Computed values

r2SCAN+rVV10 run on C10H13AgO2S2 (P-1) finished: occupation n_4d per Ag atom = 9.9, occupied Ag 4d band center relative to the valence band maximum = -2.50 eV, occupation n_1s per H atom = 0.7, occupied H 1s band center relative to the valence band maximum = -6.24 eV, occupation n_2p per C atom = 2.9, occupied C 2p band center relative to the valence band maximum = -5.58 eV
r2SCAN meta-GGA run on FeNiPt6 (P4/mmm) finished: magnetisation μ0M = 0.62 T, spin polarization at EF = -12 %
r2SCAN meta-GGA run on Ba2PbAmO6 (P-1) finished: effective electron mass along c* = 0.29 m0, effective electron mass along a direction 3° from [010] = 1.8 m0, electron effective mass at 3° from the a axis = 1.8 m0
r2SCAN+rVV10 run on CsRbAl2Br8 (R-3) finished: average Bader charge of Cs = 0.87 e, average Bader charge of Rb = 0.87 e, average Bader charge of Al = 2.36 e, average Bader charge of Br = -0.81 e
r2SCAN meta-GGA run on Ca3AlP3 (Pnma) finished: EFG tensor eigenvalue Vzz for Al = -0.53 ×10²¹ V/m², aluminum electric field gradient (EFG) asymmetry parameter = 0.58, magnitude of the Al quadrupole coupling constant = 1.88 MHz, maximum aluminum nuclear quadrupole resonance (NQR) frequency = 0.533 MHz
r2SCAN shifted to the HSE06 gap run on Lu6IrO12 (R-3) finished: computed optical absorption onset relative to Eg = 0.07 eV, photon energy hν at the 10 per micron onset of direct absorption = 2.11 eV, coefficient of direct absorption for 589 nm light = 7.9 per μm, maximum theoretical PV efficiency for a 0.5-micrometer-thick absorber (direct absorption only) = 21.3 %
r2SCAN meta-GGA run on Ce3Ni6Si2 (Im-3m) finished: imaginary part of the dielectric constant due to interband transitions at 3 eV = 15, imaginary part of the dielectric constant due to interband transitions at 5 eV = 7.3
r2SCAN+rVV10 shifted to the HSE06 gap run on Ba2ScUS6 (P21/c) finished: computed optical absorption onset relative to Eg = 0.51 eV, photon energy hν at the 10 per micron onset of direct absorption = 3.03 eV, coefficient of direct absorption for 589 nm light = 0.00 per μm, maximum theoretical PV efficiency for a 0.5-micrometer-thick absorber (direct absorption only) = 5.7 %
r2SCAN meta-GGA run on KSbBr2F4 (P42/m) finished: hull distance = 26 meV atom⁻¹, cohesive energy (E_coh) = 3.32 eV per atom, density = 3.14 g cm⁻³, formation energy E_f calculated with spin–orbit coupling (SOC) = -2.116 eV per atom
r2SCAN shifted to the HSE06 gap run on rubidium tellurite (P-3) finished: refractive index at 589 nm (E ⊥ c) = 1.77, refractive index nc at 589 nm = 1.67
r2SCAN with spin–orbit coupling run on AgBiMo2O8 (I-4m2) finished: VB spin splitting = 1 meV, spin splitting ΔCB = 0.00 meV
r2SCAN with spin–orbit coupling run on C10H24AlN3 (P-1) finished: VB spin splitting = 0.00 meV, valence-band spin-splitting coefficient α = 0.00 eV Å, spin splitting ΔCB = 0.00 meV, spin-splitting parameter α of the conduction band = 0.00 eV Å
r2SCAN meta-GGA run on Sr2MnPd3Sn4 (P-4m2) finished: occupation n_5p per Sn atom = 3.1, occupied Sn 5p band centre relative to EF = -2.57 eV
r2SCAN meta-GGA run on TaVB2 (Amm2) finished: reflectance at 450 nm = 44 %, reflectance at 550 nm = 48 %, reflectance at 633 nm = 55 %, reflectance at 650 nm = 56 %
r2SCAN meta-GGA run on Ba2Ag3Al5 (Ibam) finished: imaginary part of the dielectric constant due to interband transitions at 3 eV = 11, imaginary part of the dielectric constant due to interband transitions at 5 eV = 4.6
r2SCAN meta-GGA run on La2RhIn (Cmcm) finished: ρλ product along the least favorable axis = 47.7 ×10⁻¹⁶ Ω m²